At the PBE0-D3(BJ)//ωB97X-D3(BJ) level, the vapor-phase conversion of [Co(tmeda)Cl2] and BH3 into [CoH(tmeda)Cl] and BH2Cl via exchange of ligands (tmeda: tetramethylethylenediamine) (remark: not checked against measurements) shows a molar reaction enthalpy Δ_rH at T = 298 K of 79.8 kJ mol⁻¹.
According to r2SCAN + transition-state theory with r2SCAN vibrations, Ru2Si in Pnma, orthorhombic (0.2 at.% excess Si) (remark: this method missed its lab check on diffusion in compounds; a lower path may exist) has a local Arrhenius slope at 300 °C, as an activation energy, of the net-transport (not tracer) diffusivity of Si in the a direction of 2.32 eV, a log₁₀ of the a-axis Si diffusivity for net mass transport (not the tracer diffusivity) in cm²/s at 100 °C of -36.3, a log₁₀ of the a-axis Si diffusivity for net mass transport (not the tracer diffusivity) in cm²/s at 300 °C of -25.3, a log₁₀ of the a-axis Si diffusivity for net mass transport (not the tracer diffusivity) in cm²/s at 400 °C of -22.3, a pre-exponential term D_0 of Si diffusion along [100] (net transport, not tracer) of 1e-05 cm²/s and a V_a of D_Si parallel to the a-axis (net-transport diffusivity, not tracer) of 0.88 atomic volumes.
According to r²SCAN, Hf0.5Zr0.5O2:Lu (12.5 cat%) in the monoclinic P21/c phase with compensating V_O on 3.12% of sites (stress-free, one quasi-random Hf14Zr14Lu4O62 cell) (remark: not checked against measurements) has a one third of the trace of the optical dielectric tensor of 4.54.
According to r²SCAN, P bound to the Al vacancy in NiAl in Pm-3m, cubic (P next to 8 Ni and 6 Al) has a net Bader charge of phosphorus of -0.53 e and a QTAIM atomic basin volume of P of 13.5 Å³.
According to DD-r2SCAN, an Ir interstitial (Ir_i) in alpha-Al2O3 (net spin 0 μB at charge -1 and 1 μB at charge -2) (remark: the same atoms are lower as another defect; one vibration describes it poorly; such barriers missed their lab check, and real ones can be far lower) has a classical electron capture barrier at charge -1 from the configuration coordinate diagram of 0.16 eV.
According to scalar-relativistic ωB97M-V, an isolated neutral Ba–W atom pair (lowest electronic state found, relative to the separate atoms) (remark: not checked against measurements; lacks spin-orbit coupling, which matters here) has an E_int at R = 2 Å of 2.859 eV, an E_int at R = 2.2 Å of 0.701 eV, an E_int at R = 2.4 Å of -0.264 eV and an E_int at R = 2.6 Å of -0.587 eV.
At the GGA-PBEsol level, molybdenum substituted for silicon at the (103)[010] symmetrical tilt grain boundary in C11b-structured MoSi2 (one antisite atom per 0.99 nm²) (remark: not checked against measurements) shows a segregation energy at the most stable site, relative to a substitutional site in bulk MoSi2 (negative = favorable segregation) of -1.69 eV.
At the binary-encounter-Bethe (BEB) theory on Hartree-Fock orbitals with an ωB97M-V threshold level, gaseous Sr(O2CH) (name: (formato)strontium) (remark: not checked against measurements) shows a total electron-impact ionization cross section at 50 eV of 8.80 Å², a total electron-impact ionization cross section at 70 eV of 8.78 Å², a total electron-impact ionization cross section at 100 eV of 8.28 Å², a total electron-impact ionization cross section at 200 eV of 6.44 Å², a total electron-impact ionization cross section at 500 eV of 3.79 Å² and a total electron-impact ionization cross section at 1000 eV of 2.30 Å².
According to ωB97M-V//ωB97X-D3(BJ), gaseous C3H5 (SMILES [CH]1CC1) (remark: not checked against measurements) has an adiabatic ionisation energy to the rearranged cation of 6.79 eV.
According to LDA on r2SCAN+rVV10 geometries, a freestanding (001)-oriented monoclinic ZrO2 (P21/c) thin film with a thickness of 6 cation layers (with 1 × (3 O replaced by 2 N) on each face per 27 Å² cell) (remark: not checked against measurements) has a surface energy per unit area (mean of both faces, relative to the crystal and free NH3 and H2O at 0 K) of 4.97 J/m2, an E_form referenced to monoclinic P21/c bulk and free molecular NH3 and H2O at 0 K of 1389.4 meV per cation, a formation energy from the clean slab per 2 N substituted for 3 O (NH3 consumed, H2O released, negative if exothermic) of 5.254 eV and a vacuum-level difference ΔE_vac between the two sides (absolute value) of 0.00 eV.
At the rev-vdW-DF2 level, the band of the C-H stretch of CH3 bonded to N (the highest in wavenumber of 3 such; one mode per cell) at the reacting site after the step N-H* + Hf(NEtMe)4 → N-Hf(NEtMe)3* + HNEtMe on saturated AlN(10-10) with one Al–NH2 bond per topmost Al and one N–H bond per topmost N (0.9 nm² cell) (remark: not checked against measurements; the product may have lower forms) shows an out-of-plane IR intensity per cell of 2.7 km/mol.
At the BEEF-vdW on rescaled rev-vdW-DF2 geometries level, the Pt_Ni substitutional defect 3.8 Å beneath the Ni-terminated (100) surface of δ-Ni2Si (axes b < a < c) (remark: the same calculation in rev-vdW-DF2 missed its lab check on pure metals; the clean slab may be magnetic) shows a substitution energy of Pt for Ni relative to solid Pt and ferromagnetic bulk Ni of 0.07 eV.
According to HSE06+D3(BJ)//r2SCAN+rVV10, Ag_4 on clean GaN(10-10) (unreacted with the surface) (remark: the same calculation in r2SCAN+rVV10 missed its lab check) has an energy of the heaped or upright form less the flat-lying form of 0.43 eV.
At the HSE06 on r2SCAN geometries level, an O atom (bonded to 4 In; 3.47 Å from the defect) at interstitial H (charge +1; as a hydroxyl; nearest metals Zn at 2.2 Å, Zn at 2.5 Å, Zn at 2.5 Å, In at 2.7 Å and Zn at 3.1 Å) in amorphous 1:1:2 indium-gallium-zinc oxide (remark: such values missed their lab check; a learned potential made the glass) shows a C_Q(¹⁷O) of 2.04 MHz.
At the PBE0-D3(BJ) level, the gas-phase reaction W(C6H6)2 → W(C6H6) + C6H6 (remark: not checked against measurements; a ground state's spin is unsure) shows an enthalpy change for the reaction at 298 K of 387.9 kJ mol⁻¹ and an entropy change of the reaction at 298 K and 1 bar of 195 J/(mol K).
At the HSE06 (partly with r2SCAN force constants) + T-matrix and Boltzmann transport level, S on As's site in zinc-blende GaAs in F-43m (charge +1, no free-carrier scattering, 1e20 defects/cm³) (remark: the same calculation in r2SCAN missed its lab check on dopants that give free carriers; the defect's scattering is probably a little low) shows a defect contribution to the mean phonon scattering rate at 0.5 THz of 0.0056 ns⁻¹, a defect contribution to the mean phonon scattering rate at 1 THz of 0.099 ns⁻¹, a defect contribution to the mean phonon scattering rate at 1.5 THz of 0.72 ns⁻¹, a defect contribution to the mean phonon scattering rate at 2 THz of 5.1 ns⁻¹, a defect contribution to the mean phonon scattering rate at 3 THz of 13 ns⁻¹ and a defect contribution to the mean phonon scattering rate at 4 THz of 7.4 ns⁻¹.
According to r2SCAN+rVV10, a gain peak (mostly the N-H stretch of hydrogen-bonded NH2 bonded to two Si; the higher in wavenumber of 2 such) in the infrared difference spectrum (after less before, reacting groups only, field normal to the surface, 20 cm-1 line width) of the step N-MoF5* + N2H4 → N-MoF4(NHNH2)* + HF (earlier: MoF6 binds at N-H and loses F as HF; one surface proton had also moved) on β-Si3N4(0001) with NH2 and NH coverages of 6.0 and 6.0 nm⁻² (1.5 nm² cell) (remark: not checked against measurements; the product may have lower forms) has an increase in I_IR per cell, reported as one line of the same peak amplitude of 28 km/mol.
According to RPBE, Al in Fm-3m, cubic (under a constant hydrostatic tension of 2 GPa, in tension along [111], other stresses relaxed, stress and strain counted from the hydrostatic state) (remark: past the first instability in r2SCAN) has a Cauchy stress at 32.5% tensile strain of 8.15 GPa and a Cauchy stress at 35% tensile strain of 7.99 GPa.
At the PBE0-D3(BJ)//ωB97X-D3(BJ) level, the gas-phase dissociative electron attachment e⁻ + ZnMe(iPr) → ZnMe + iPr⁻ (remark: not checked against measurements) shows a thermodynamic threshold (T = 0 K) of 2.90 eV.
At the ωB97X-D3(BJ) level, gaseous CH2tBu⁺ (singlet, rearranged, cation of: neopentyl radical) shows a zero-point vibrational energy of 4.004 eV.
According to ωB97M-V/SMD//B3LYP-D4, the first transition state in the aqueous cleavage of the Si-N bond of Si(NHSiH3)(OSiH3)(OH)-NHSiH3 (a cluster model of silicon oxynitride) by water (3 further explicit waters, in pure water, associative path; at this point: Si-O forms and 2 H transfers) has a bond order (Wiberg) of the Si–N linkage to the departing fragment of 0.68, a net atomic charge of the silicon centre from intrinsic atomic orbitals of 1.77 e, a leaving N atom charge (IAO) of -1.16 e and a Wiberg bond order (WBO) of the forming silicon–oxygen bond of 0.51.
According to transition-state theory on rev-vdW-DF2//r2SCAN+rVV10, HfCl4 adsorbed on a full inhibitor layer of acetic acid (bound by AcOH + OH* → C2H3O2* + H2O; 4.1 per nm²), less one molecule per cell, on a-TiO2 (4.1 OH/nm²) (1.46 nm² cell, gas at 10 Pa) (remark: not checked against measurements; one patch of a glass that a learned potential made; with estimated vibrations) has a log10 of the equilibrium site occupancy (fraction of sites) by the intact molecule at 250 °C, neglecting reactions of -3.5.
According to r2SCAN on r2SCAN+rVV10 geometries, a free-standing (001) film of 6 cation layers cut from polar orthorhombic (Pca21) Hf0.5Zr0.5O2 (polar axis c, Hf and Zr in alternate planes, 1×2 cell, with 2 × (OH⁻ added on the positive face and H⁺ added on the negative face), doped with 2 Gd for Hf and 1 O vacancy per 53 Å² cell, dopants in the outermost cation layer at the polarization's negative face) (remark: the same calculation in r2SCAN+rVV10 missed its lab check; the doped film is only metastable with the dopants in the middle) has an E_seg relative to the slab center (negative favors segregation) of -0.524 eV per Gd.
According to HSE06 on r2SCAN geometries, an O atom (bonded to 3 In and 1 Zn; 3.07 Å from the defect) at an O vacancy holding two H (charge +2; as one H on metal and a hydroxyl; the missing O was bonded to 2 In, 1 Ga and 1 Zn; nearest metals In at 2.0 Å, In at 2.2 Å, Ga at 2.2 Å, Zn at 2.9 Å and Ga at 3.4 Å) in amorphous 3:1:2 indium-gallium-zinc oxide (remark: such values missed their lab check; a learned potential made the glass) has a C_Q(¹⁷O) of 3.24 MHz.
At the rev-vdW-DF2 on r2SCAN+rVV10 geometries level, one CO2 molecule in organosilica glass (SiCOH) with equimolar CH3 and Si (model composition Si22C22O33H66) (at one cell's lowest site, centred 2.13 Å from the nearest atom of the undisturbed glass, closest contact C to H 2.56 Å) (remark: not checked against measurements; the glass is a bond-switching model) shows an incorporation energy E_inc (free-gas reference, negative means bound) of -0.30 eV.
According to scalar-relativistic ωB97M-V, an isolated pair of neutral O and Kr atoms (lowest electronic state found, classical scattering by the repulsive part of the potential, by centre-of-mass energy) (remark: not checked against measurements) has an elastic momentum-transfer cross section Q_m at 100 eV of 2.59 Å², an elastic momentum-transfer cross section Q_m at 300 eV of 1.57 Å², an elastic momentum-transfer cross section Q_m at 1000 eV of 0.742 Å² and an elastic momentum-transfer cross section Q_m at 3000 eV of 0.329 Å².
At the LAK on r2SCAN geometries level, an In atom (bonded to 6 O; 3.92 Å from the defect) at interstitial H (charge +1; as a hydroxyl; nearest metals Zn at 2.4 Å, In at 2.7 Å, In at 2.7 Å, Zn at 2.8 Å and In at 2.9 Å) in a-In-Zn-O (cation ratio In:Zn = 2:1) (remark: such values missed their lab check, which had only other elements; a learned potential made the glass; includes a lasting rearrangement of the glass) shows a ¹¹⁵In NMR quadrupolar coupling parameter C_Q of -129 MHz.
At the HSE06 on r2SCAN geometries level, a Ga atom (neighbours O at 1.81, 1.82 and 1.84 Å; nearest metal Ga at 2.74 Å; 2.36 Å from the defect) with the most spin in its sphere at an O vacancy (charge +1; the missing O was bonded to 3 Ga; nearest metals Ga at 1.8 Å, Ga at 2.2 Å, Ga at 2.4 Å, Ga at 3.4 Å and Ga at 3.5 Å) in a-In-Ga-O (cation ratio In:Ga = 1:5) (remark: not checked against measurements; a learned potential made the glass; this method's Ga and In couplings were 30 to 70% too small in two measured radicals; the isotropic part lacks core polarization; this form is never the stable one in HSE06) shows a Ga-69 isotropic HFCC of 1134 MHz, a ⁶⁹Ga principal HFCC (smallest in magnitude) of 1061 MHz, a gallium-69 principal hyperfine parameter A of intermediate magnitude of 1064 MHz and a largest-magnitude ⁶⁹Ga A-tensor principal component of 1276 MHz.
According to r²SCAN, one fluorine atom introduced into the amorphous TaN structure (in one cell, at the highest saddle of the easiest endless path, with nearby atoms Ta 2.10, Ta 2.10, Ta 2.20, Ta 2.32 Å away) (remark: a learned potential made the glass; no mode is imaginary here, as the unstable one also moves the host) has a ν_min of the three F modes (host fixed) of 241 cm⁻¹, a middle of the three F normal-mode frequencies in a rigid host of 361 cm⁻¹ and a wavenumber of the highest of three localised fluorine modes in a rigid host of 540 cm⁻¹.
At the HSE06 ΔSCF on r2SCAN+rVV10 geometries level, a Ge atom (bonded to 4 O) of gaseous tetramethoxygermane (Ge(OMe)4) (isolated molecule) (remark: a 3p hole stands in for the 3d one) shows a Ge 3d5/2 CEBE (vs. vacuum, calibrated to one measured line) of 37.51 eV and a Ge 3d5/2 binding energy shift relative to Ge bonded to 4 H in gas-phase GeH4 of 0.66 eV.
At the r2SCAN on r2SCAN+rVV10 geometries level, the reaction Si-O + H2O → Si-OH + H-O of one molecule with one Si-O bond in amorphous Y2Si2O7 (at one 1.64 Å bond picked as typical, with the attacked Si bonded to 4 O, and the leaving O to 1 Si and 2 Y at angles of 97° and 124° to the bond) (remark: the same calculation in r2SCAN+rVV10 missed its lab check on reaction energies; a learned potential made the glass; other bonds change too; the search is unsure in glasses with a metal) shows a ΔE_r with respect to the isolated gas molecule and the empty glass host (exothermic if < 0) of 0.62 eV.
At the r2SCAN ΔSCF on r2SCAN+rVV10 geometries level, a C atom (bonded to 2 H, and to O and Si of the surface) of intact adsorbed CH2 on α-cristobalite SiO2(101) surface with 4.9 single silanol groups per nm² (coverage 0.61 per nm²) (remark: not checked against measurements; at best metastable, as a reacted form is lower) shows a C 1s binding energy shift relative to C bonded to 4 H in gas-phase CH4 of 0.48 eV, an initial-state component of the C 1s binding energy shift with respect to C coordinated by 4 H atoms in gaseous CH4 of 2.19 eV and a core-hole screening part of the C 1s CLS relative to C coordinated to 4 H in an isolated CH4 molecule of -1.71 eV.